First-principles data

formula	method	remark	reaction energy with each species adsorbed separately [eV]
SiHOH* dissociation into OH* and SiH* on Ru(0001)	rev-vdW-DF2	not checked against measurements; a bond is so stretched that an adsorbate may be little more than its pieces	0.84